transition-state theory on rev-vdW-DF2//r²SCAN+rVV10 (no better than guessing on published processes) gives the initial uptake of tetraisopropoxohafnium with no inhibitor on bare Mo(110) versus amorphous SiO2 with 4.1 OH per nm² (precursor at 10 Pa) (remark: this method missed its lab check on sticking probabilities; first steps on ideal surfaces, not a film's selectivity; one patch of a glass that a learned potential made; the slab has a lower form; this approach missed its lab check on selectivity; uptake on Mo(110) may be too high) a log10 uptake rate on Mo(110) minus log10 uptake rate on SiO2 at 150 °C of 0.0, a log10 uptake rate on Mo(110) minus log10 uptake rate on SiO2 at 250 °C of 0.0 and a log10 uptake rate on Mo(110) minus log10 uptake rate on SiO2 at 350 °C of 0.2.